First-principles data

At the r²SCAN-D4/SMD//B3LYP-D4 level, the oxidation of the Si–H bond in SiH2(OH)-H by H2O2 in aqueous solution (3 additional explicit water molecules, 1 M etchant, stepwise oxidation) (remark: this method missed its lab check) shows a G(reactant complex) − G(separated reactants) at 25 °C of 15.9 kJ/mol, a Gibbs free energy of the intermediate (adduct) relative to the separated reactants at 25 °C of 59.7 kJ/mol, a G_rel of TS2 (H–O formation + Si–H scission + O–O scission + H transfer, 25 °C, zero at isolated reactants) of 70.3 kJ/mol and a relative free energy of the product complex (PC) at 25 °C, with the sum of the isolated reactants set to zero of -429.7 kJ/mol.
At the RPBE level, Pd at the fcc Cu Σ27(115)[1-10] symmetric tilt grain boundary (1 solute atom per 1.00 nm²) (remark: only its sign in r2SCAN was checked against measurements) shows a Rice-Wang change in work of separation per solute atom, solute at its most stable site on either fracture surface (negative if embrittling) of 0.07 eV.
At the optB88-vdW on rev-vdW-DF2 geometries level, an ordered monolayer of the amine C8H19N (R-NH2 → RNH2*, R = octyl) on bare NiAl(110) (3.46 molecules per nm², 2 per cell) (remark: not checked against measurements) shows a ΔE_rxn per molecule (vs uncoated surface + gas, negative if favourable) of -1.66 eV.
At the LAK on r²SCAN geometries level, an O atom (bonded to 2 Ga and 1 Zn; 2.57 Å from the defect) at an O vacancy (charge 0; the missing O was bonded to 2 Ga and 2 Zn; nearest metals Zn at 2.1 Å, Ga at 2.2 Å, Ga at 2.2 Å, Zn at 2.3 Å and Ga at 3.5 Å) in amorphous Ga-Zn-O with Ga:Zn = 2:1 (remark: such values missed their lab check; a learned potential made the glass) shows a ¹⁷O C_Q of 5.02 MHz.
At the HSE06 ΔSCF on r²SCAN geometries level, a Ga atom (neighbours O at 1.86, 1.89 and 1.94 Å; H at 1.57 Å; nearest metal Ga at 2.78 Å; 1.57 Å from the defect) at an O vacancy holding one H (charge +1; as H on metal; the missing O was bonded to 2 Ga and 1 Zn; nearest metals Ga at 1.8 Å, Zn at 2.0 Å, Ga at 2.8 Å, Zn at 3.3 Å and Ga at 3.5 Å) in a-InGaZnO (In:Ga:Zn = 1:3:2) (remark: not checked against measurements; a learned potential made the glass; includes a lasting rearrangement of the glass; without the cell's charged background, about 0.2 eV higher per unit of positive charge) shows a Ga 2p chemical shift in binding energy, referenced to the average of all Ga sites in the defect-free film of 0.28 eV.
At the rev-vdW-DF2 on r²SCAN+rVV10 geometries level, Re/GaS monolayer with one upper-face S monovacancy (one Re atom, no substrate) (remark: the same calculation in r2SCAN+rVV10 missed its lab check) shows an E_bind at the most favourable binding site, free-atom reference, positive when bound of 6.33 eV and an energy change from an adatom on the pristine sheet to the most stable site of -6.06 eV.
At the r²SCAN+rVV10 level, the removal of one surface atom as Ru(g) on Ru(10-10) surface carrying 6.5 adsorbed nitrogen atoms per nm², with no termination before adsorption (periodic surface cell, 0.92 nm² in area) (remark: not checked against measurements; an upper bound; its electronic state is in doubt; r2SCAN+rVV10's magnetism here may be an artefact) shows a ΔE_removal at the most favorable site found, with any ligands drawn from the surface of 7.82 eV.
At the r²SCAN molecular dynamics level, one impact of a neutral 25 eV Ar atom on fluorinated monoclinic HfO2(-111), with 18.3 F per nm², after adding 3.1 HF per nm² (incident at 0° to the surface normal, trajectory 1.60 Å and 0.76 Å from two F atoms at depths of 2.5 Å and 3.6 Å below the top respectively, 0 K slab) (remark: not checked against measurements; the total energy wasn't well conserved; one trajectory, not a mean) shows a final translational energy E_f of scattered Ar of 2.07 eV and a final-to-initial energy ratio of scattered Ar of 8.3 %.
At the DFT-LDA level, Sn-alloyed polar Pca2₁ HfO2 with Sn on 6.25% of cation sites (+2% biaxially strained (001) film, disorder represented by a single Hf30Sn2O64 SQS, concerted polarization flip via Pbcm as the oxygens pass between cations from one side of their plane to the other) (remark: the same calculation in r2SCAN+rVV10 missed its lab check; real films switch at far lower fields) shows a theoretical intrinsic coercivity from the steepest slope of the polarization-reversal path, forward of 16.4 MV/cm and a backward intrinsic coercive field (maximum-slope estimate from the switching path) of 16.4 MV/cm.
According to a collision-limit estimate on r²SCAN-D4//PBE0-D3(BJ), the gas-phase reaction Ir(C5Me5)(cod) → Ir(C5Me5) + cod (cod: 1,5-cyclooctadiene) (remark: not checked against measurements) has a log10 of the upper limit to the high-pressure-limit rate constant (s⁻¹) at 200 °C of -31.6, a log10 of the upper limit to the high-pressure-limit rate constant (s⁻¹) at 300 °C of -22.4 and a log10 of the upper limit to the high-pressure-limit rate constant (s⁻¹) at 400 °C of -15.9.
At the r2SCAN meta-GGA level, a C dangling bond (backed by three Si) with added OH near the interface of Al2O3 on 4H-SiC(0001) (1.1 Å inside 4H-SiC from interface 2, Al2O3/4H-SiC on the (000-1) C face) (remark: one site in one model; one charge is only metastable; a lower structure may be missing; the passivant also bonds to other atoms; the passivant doesn't stay bonded at the defect; the defect moves or rebonds away from this site; its depth differs with its charge; the same calculation in HSE06 missed its lab check) shows a position of the +1/0 charge transition level relative to the valence-band maximum of 4H-SiC of -0.02 eV.
According to r²SCAN+rVV10 on rev-vdW-DF2 geometries, an ordered monolayer of the sulfonic acid C4H10O3S (R-SO3H → RSO3* + H*, R = butyl, H* on a surface anion) on bare hexagonal La2O3(0001) (4.99 molecules per nm², 2 per cell) (remark: not checked against measurements; includes a rearrangement of the surface) has a ΔE_rxn per molecule (vs uncoated surface + gas, negative if favourable) of -2.62 eV.
According to TASK on r²SCAN geometries, α-Ga2O3 (R-3c) with H at 2.08% of the O positions and a dopant density of 1.3 × 10²¹ /cm³ (neutral dopants in a periodic supercell, undoped r2SCAN lattice parameters, without SOC) (remark: not checked against measurements) has a penetration of the Fermi level into the conduction band of the impurity-free host with as many electrons in a uniform positive background of 1.214 eV.
According to r²SCAN+rVV10, the reaction AlCl3(g) → AlCl2* + Cl* (dissociative adsorption; AlCl2 goes to the Al adatom and Cl to the Al rest atom) at an adatom and the nearest rest atom (bare Al and bare Al) on clean AlN(0001)-(2×2) surface with Al adatoms (slab model with a 1.00 nm² lateral cell) (remark: this method missed its lab check on barriers; a barrierless path may exist; a lower path may exist; one fragment hasn't reached its own site; the saddle may be that of another motion) has an energy barrier measured from the adsorbed state of 0.75 eV and an apparent barrier referenced to separated reactants of -2.50 eV.
According to r2SCAN meta-GGA, Ag (space group Fm-3m) (tensile axis ∥ [100], all other σ_ij = 0) (remark: past the first instability in r2SCAN) has a true stress at 12.5% tensile strain of 7.13 GPa, a true stress at 15% tensile strain of 8.47 GPa, a true stress at 17.5% tensile strain of 9.69 GPa, a true stress at 20% tensile strain of 10.8 GPa, a true stress at 22.5% tensile strain of 11.7 GPa and a true stress at 25% tensile strain of 12.5 GPa.
At the r²SCAN+rVV10 level, Mg(η5-C5H5)2 on clean molybdenum (110) (0.89 intact molecules per nm²) (remark: partly dissociated, with a bond stretched by over 18%) shows a distortion energy of the surface on adsorption of 0.81 eV, an adsorbate preparation energy of 7.13 eV and an interaction energy between the deformed adsorbate and the deformed surface of -11.33 eV.